DFT results

Compound & Case & Functional & Remark & Bond dissociation energy at 0 K [eV] \\
\hline
bond scission in a free AuCl(C₂H₄) molecule to form AuCl and C₂H₄ & - & r2SCAN-D4//ωB97X-D3(BJ) & not checked against measurements & 2.34 \\
the gas-phase dissociation GeCl3Br → GeCl2Br + Cl & - & PBE0-D3(BJ)//ωB97X-D3(BJ) & not checked against measurements & 3.66 \\
the gas-phase dissociation PtMe3(OH) → PtMe3 + OH & - & B2GP-PLYP-D3(BJ)//ωB97X-D3(BJ) & not checked against measurements & 3.16 \\
gas-phase dissociation NMe2Pr → CH3NCH2CH2CH3 + CH3 & parent molecule: N,N-dimethylpropylamine & r2SCAN-D4//ωB97X-D3(BJ) & not checked against measurements & 2.85 \\
bond scission in a free GaH₂(OH₂) molecule to form GaH₂ and H₂O & - & B2GP-PLYP-D3(BJ)//ωB97X-D3(BJ) & not checked against measurements & 0.37 \\
reaction HfCl₄(PH₃)(g) → HfCl₃(PH₃)(g) + Cl(g) & - & ωB97M-V//ωB97X-D3(BJ) & not checked against measurements & 5.09 \\
the gas-phase dissociation IrMe3 → IrMe2 + CH3 & - & CCSD(T)//ωB97X-D3(BJ) & not checked against measurements & 2.70 \\
the gas-phase dissociation Fe(CO)3(NH3) → Fe(CO)3 + NH3 & - & B2GP-PLYP-D3(BJ)//ωB97X-D3(BJ) & not checked against measurements; spin-contaminated & 0.85 \\
gas-phase dissociation BCl2(acac) → BCl(acac) + Cl & acac: acetylacetonato & ωB97M-V//ωB97X-D3(BJ) & not checked against measurements & 3.37 \\
gas-phase dissociation SiMeF → SiMe + F & - & PBE0-D3(BJ)//ωB97X-D3(BJ) & not checked against measurements & 6.10 \\
the gas-phase dissociation ZrCl3(NSi2H6) → ZrCl2(NSi2H6) + Cl & - & B2GP-PLYP-D3(BJ)//ωB97X-D3(BJ) & not checked against measurements & 5.06 \\
gas-phase dissociation AlH(NEtMe2) → Al(NEtMe2) + H & - & r2SCAN-D4//ωB97X-D3(BJ) & not checked against measurements & 2.99 \\
the gas-phase dissociation SiPhF3 → SiPhF2 + F & - & ωB97M-V//ωB97X-D3(BJ) & not checked against measurements & 7.03 \\
the gas-phase dissociation AlCl(NMe3) → AlCl + NMe3 & - & B2GP-PLYP-D3(BJ)//ωB97X-D3(BJ) & not checked against measurements & 0.64 \\
reaction GaOBr(g) → GaO(g) + Br(g) & - & r2SCAN-D4//ωB97X-D3(BJ) & not checked against measurements & 3.19 \\
gas-phase dissociation Sb(vinyl)3 → Sb(vinyl)2 + C2H3 & - & CCSD(T)//ωB97X-D3(BJ) & not checked against measurements & 2.73 \\
the gas-phase dissociation VO(OiPr)2 → VO(OiPr) + OiPr & - & ωB97M-V//ωB97X-D3(BJ) & not checked against measurements & 4.23 \\
the gas-phase dissociation Hf(MeCp)Me(OMe) → HfMe(OMe) + MeCp & - & ωB97M-V//ωB97X-D3(BJ) & not checked against measurements & 4.36 \\
gas-phase dissociation SnMe3F → SnMe2F + CH3 & - & B2GP-PLYP-D3(BJ)//ωB97X-D3(BJ) & not checked against measurements & 2.90 \\
the gas-phase dissociation CHFBrI → CHFBr + I & - & r2SCAN-D4//ωB97X-D3(BJ) & not checked against measurements & 1.96 \\
gas-phase dissociation ZnMe(OSiMe3) → ZnMe + OSiMe3 & - & r2SCAN-D4//ωB97X-D3(BJ) & not checked against measurements & 4.43 \\
reaction GaH(OH)₂(g) → Ga(OH)₂(g) + H(g) & - & r2SCAN-D4//ωB97X-D3(BJ) & not checked against measurements & 3.24 \\
reaction CoOI₂(g) → CoI₂(g) + O(g) & - & CCSD(T)//ωB97X-D3(BJ) & not checked against measurements; a ground state's spin is unsure & 1.95 \\
reaction CH₂FCHF₂(g) → CH₂FCHF(g) + F(g) & parent molecule: 1,1,2-trifluoroethane & B2GP-PLYP-D3(BJ)//ωB97X-D3(BJ) & not checked against measurements & 4.96 \\
gas-phase dissociation IrCp(CO)(PF3) → Ir(CO)(PF3) + Cp & - & r2SCAN-D4//ωB97X-D3(BJ) & not checked against measurements & 4.27 \\
reaction WHCl₃(g) → WCl₃(g) + H(g) & - & CCSD(T)//ωB97X-D3(BJ) & not checked against measurements & 2.80 \\
gas-phase dissociation HfBr(NMe2)2 → Hf(NMe2)2 + Br & - & ωB97M-V//ωB97X-D3(BJ) & not checked against measurements & 4.39 \\
gas-phase dissociation Ni(CO)2(PMe3) → Ni(CO)2 + PMe3 & - & ωB97M-V//ωB97X-D3(BJ) & not checked against measurements & 1.47 \\
the gas-phase dissociation MoCp(allyl) → Mo(allyl) + Cp & - & r2SCAN-D4//ωB97X-D3(BJ) & not checked against measurements; a ground state's spin is unsure & 3.94 \\
the gas-phase dissociation Al(NCO)2 → Al(NCO) + NCO & - & PBE0-D3(BJ)//ωB97X-D3(BJ) & not checked against measurements & 3.32 \\
loss of one Be atom from Be(OH) to give OH in the gas phase & - & r2SCAN-D4//ωB97X-D3(BJ) & not checked against measurements & 4.82 \\
reaction TeOF₃(g) → TeOF₂(g) + F(g) & - & r2SCAN-D4//ωB97X-D3(BJ) & not checked against measurements & 2.07 \\